DFT results

When Fe6IrPtAl8 (space group No. 139) is calculated with BEEF-vdW (remark: doubtful: it includes the strain energy of another functional's geometry), the energy of mixing ΔE_mix (reference states: Fe3PtAl4 and Fe3IrAl4, both in space group P4/mmm) is -1.914 meV per atom.